Computed values

Crystal & Symmetry & System & Method & Mobility of electrons at 900 K by AMSET [cm²/(V s)] & Seebeck coefficient with 10¹⁹ electrons per cm³ at 900 K by AMSET [μV/K] \\
\hline
tetragonal LiCu$_2$VO$_4$ (lithium copper vanadium oxide) & I$\bar{4}$2m, #121 & temperature: 900, carriers: electrons, doping: 19 & AMSET in r2SCAN with spin-orbit coupling & 2 & -543 \\